Calculated properties

Within r²SCAN, the neutral Ni vacancy (VNi) (site 1 of 2) in CoNi$_{3}$Si$_{8}$ [Pmmm] (24-atom cell) is found to have an electronic DOS in a window of about ±0.4 eV centered on the Fermi energy of 0.225 states/eV per atom. Within vdW-DF-cx, a neutral Li interstitial (Li$_{\mathrm{i}}$) in CuIn$_{2}$O$_{4}$ [I4$_{1}$/amd] (28-atom cell) is found to have an electronic DOS in a window of about ±0.4 eV centered on the Fermi energy of 0.512 states/eV per atom, a spin polarisation in the vicinity of the Fermi level of -50.10 %, a net spin magnetisation per cell of 2.744 μB and a max. atomic spin moment m$_{s}$ of 0.496 μB. MoP [P3m1] was studied in GGA-PBEsol, where its electronic DOS in a window of about ±0.4 eV centered on the Fermi energy equals 0.391 states/eV per atom. Within GGA-PBE, a neutral Nb-on-Ta antisite (NbTa) in TaNbWP$_{3}$ [P3m1] (24-atom cell) is found to have an electronic DOS in a window of about ±0.4 eV centered on the Fermi energy of 0.346 states/eV per atom. Within GGA-PBE, Pb$_{3}$Ge$_{2}$Si [P3m1] is found to have an electronic DOS in a window of about ±0.4 eV centered on the Fermi energy of 0.166 states/eV per atom. Within MS2, F on the O site (FO) (4-fold site) in Sr$_{2}$ZrRuO$_{6}$ [I4/m] (16.7% F) is found to have an electronic DOS in a window of about ±0.4 eV centered on the Fermi energy of 0.236 states/eV per atom, a spin polarisation in the vicinity of the Fermi level of -42.43 %, a net spin magnetisation per cell of 1.023 μB and a max. atomic spin moment m$_{s}$ of 0.802 μB. Ni3CuAuAg3Sn4 [P2/m] was studied in PW91, where its electronic DOS in a window of about ±0.4 eV centered on the Fermi energy equals 0.402 states/eV per atom. Sb on the Si site (SbSi) (next to 4 Co and 6 Ni) in CoNi$_{3}$Si$_{2}$ [Pmc2$_{1}$] (1 in 8) was studied in GGA-PBEsol, where its electronic DOS in a window of about ±0.4 eV centered on the Fermi energy equals 0.516 states/eV per atom. Y on the Sc site (YSc) in ScTe [P6$_{3}$/mmc] (6.25% Y) was studied in GGA-PBEsol, where its electronic DOS in a window of about ±0.4 eV centered on the Fermi energy equals 0.558 states/eV per atom. Within GGA-PBEsol, LaYCu2Sb4 [P4mm] is found to have an electronic DOS in a window of about ±0.4 eV centered on the Fermi energy of 0.284 states/eV per atom. In$_{4}$BAs$_{2}$Sb$_{3}$ [Cm] was studied in GGA-PBE, where its electronic DOS in a window of about ±0.4 eV centered on the Fermi energy equals 0.104 states/eV per atom. Pb substituting for Sb in Pt2Bi3Sb [R-3] (1 in 4) was studied in GGA-PBE, where its electronic DOS in a window of about ±0.4 eV centered on the Fermi energy equals 0.375 states/eV per atom.